Calculated properties

We ran LDA on r2SCAN+rVV10 geometries on a shorted metal-ferroelectric-metal structure of Pca2_1 Hf0.5Zr0.5O2(001) with O-terminated RuO2(100) as top and bottom electrodes (8 cation planes thick, ordered alloy, rutile RuO2 strained to fit the film, abrupt single-domain model, polarization counted from cubic fluorite, with 1/2 O added and 1/2 H added for each outermost cation at its top interface, polarized away from the top interface) (remark: not checked against measurements; an energy is sensitive to spin; the film became distorted at an interface; the reference film became distorted at an interface; includes any change in the interface's reconstruction) and found that its energy change from the stoichiometric interface (relative to O2 and H2 at 0 K, uncorrected) is -1.35 eV per OH added.

When a shorted capacitor of polar (Pca21) ZrO2 (001) between Mo(110) electrodes (8 cation planes thick, bcc Mo strained to fit the film, abrupt single-domain model, polarization counted from cubic fluorite, with 1/2 O added and 1/2 H added for each outermost cation at its top interface, polarized away from the top interface) is calculated with PBEsol on r2SCAN+rVV10 geometries (remark: not checked against measurements; includes any change in the interface's reconstruction), the energy change from the stoichiometric interface (relative to O2 and H2 at 0 K, uncorrected) is -4.35 eV per OH added.